cubic AgRbFr₂F₆ (space group No. 225) by r2SCAN meta-GGA => distance between the nearest silver and fluorine atoms 2.08 angstrom, distance between the nearest rubidium and fluorine atoms 2.66 angstrom, distance between the nearest francium and fluorine atoms 3.36 angstrom
Ti2NiRhSb2 (space group R3m) by r2SCAN meta-GGA => distance between the nearest titanium and nickel atoms 2.54 angstrom, distance between the nearest nickel and antimony atoms 2.57 angstrom, distance between the nearest titanium and rhodium atoms 2.60 angstrom
tetragonal CoCr₂V₃ (space group No. 123) by r2SCAN meta-GGA => distance between the nearest vanadium and chromium atoms 2.51 angstrom, distance between the nearest vanadium and cobalt atoms 2.52 angstrom
orthorhombic SnAl₂Sr₃Ge (space group No. 44) by r2SCAN meta-GGA => dNN(Al–Al) 2.54 angstrom, distance between the nearest aluminum and germanium atoms 2.60 angstrom, distance between the nearest aluminum and tin atoms 2.69 angstrom, distance between the nearest strontium and aluminum atoms 3.32 angstrom, distance between the nearest strontium and tin atoms 3.41 angstrom
tetragonal Ga₂CuCoLa (space group No. 129) by r2SCAN meta-GGA => distance between the nearest cobalt and gallium atoms 2.38 angstrom, distance between the nearest copper and gallium atoms 2.55 angstrom, distance between the nearest lanthanum and copper atoms 3.14 angstrom
orthorhombic Nd₃Li₄Ge₄ (space group No. 71) by r2SCAN meta-GGA => dNN(Ge–Ge) 2.52 angstrom, dNN(Li–Li) 2.60 angstrom, distance between the nearest lithium and germanium atoms 2.64 angstrom, distance between the nearest neodymium and germanium atoms 3.09 angstrom, distance between the nearest lithium and neodymium atoms 3.12 angstrom
rhombohedral Al₃PtZr₂ (space group No. 166) by r2SCAN meta-GGA => distance between the nearest platinum and aluminum atoms 2.61 angstrom, distance between the nearest zirconium and aluminum atoms 3.05 angstrom
EuNiB3O7 (space group Cmme) by r2SCAN+U => distance between the nearest boron and oxygen atoms 1.41 angstrom, distance between the nearest nickel and oxygen atoms 1.96 angstrom, distance between the nearest europium and oxygen atoms 2.47 angstrom
tetragonal ZrHfMg (space group No. 129) by r2SCAN meta-GGA => dNN(Mg–Mg) 3.13 angstrom, dNN(Hf–Hf) 3.14 angstrom, distance between the nearest hafnium and zirconium atoms 3.16 angstrom
tetragonal Eu₂Cs₃I₂Br₅ (space group No. 139) by r2SCAN+rVV10 => distance between the nearest europium and bromine atoms 2.93 angstrom, distance between the nearest europium and iodine atoms 3.17 angstrom, distance between the nearest cesium and iodine atoms 3.78 angstrom, distance between the nearest cesium and bromine atoms 3.89 angstrom
Pt3Al (space group P4/mbm) by r2SCAN meta-GGA => distance between the nearest platinum and aluminum atoms 2.54 angstrom
monoclinic PbAtBr₂ (space group No. 12) by r2SCAN+rVV10 => dNN(At–At) 2.91 angstrom, distance between the nearest lead and bromine atoms 2.98 angstrom
tetragonal Pt₁₂Fe₃V (space group No. 123) by r2SCAN meta-GGA => distance between the nearest iron and platinum atoms 2.71 angstrom, dNN(Pt–Pt) 2.74 angstrom, distance between the nearest vanadium and platinum atoms 2.74 angstrom
tetragonal Sn₆Ru₄Sc (space group No. 121) by r2SCAN meta-GGA => distance between the nearest ruthenium and tin atoms 2.57 angstrom, distance between the nearest scandium and ruthenium atoms 3.20 angstrom
rhombohedral CeBr₂ (space group No. 160) by r2SCAN+rVV10 => distance between the nearest cerium and bromine atoms 3.02 angstrom
tetragonal GaPtRhNi (space group No. 119) by r2SCAN meta-GGA => distance between the nearest nickel and platinum atoms 2.61 angstrom, distance between the nearest nickel and rhodium atoms 2.61 angstrom, distance between the nearest rhodium and gallium atoms 2.61 angstrom